Simulation summary

formula, symmetry, functional, result
YP7, P21/c, DFT-r2SCAN, K/μ 1.46; longitudinal acoustic velocity 6.05 km s⁻¹; shear wave velocity 3.61 km s⁻¹; vm 4.00 km s⁻¹; Debye temperature 445 K; amorphous limit of the lattice thermal conductivity 1.0 W/(m K)
Li2Sr3Si2, "Pbcm, no. 57", DFT-r2SCAN, electron effective mass along a 0.38 m0; conduction-band effective mass along b 0.85 m0; electron effective mass along the c axis 0.91 m0
Li4Sr3P4, "Immm, no. 71", DFT-r2SCAN, lithium electric field gradient (Vzz) 0.073 ×10²¹ V/m²; EFG asymmetry parameter η at the Li site 0.63; modulus of the lithium nuclear quadrupole coupling e²Qq/h 0.071 MHz; highest NQR transition frequency for Li 0.038 MHz
Pb4Sn3WO13, R3m, r2SCAN shifted to the HSE06 gap, theoretical onset energy in excess of the band gap Eg 0.75 eV; optical absorption edge at 10 μm⁻¹ (direct transitions only) 3.61 eV; optical absorption coefficient for vertical transitions at a wavelength of 589 nm 0.00 per μm; theoretical maximum power conversion efficiency of a 0.5 μm thick solar cell from direct absorption 3.0 %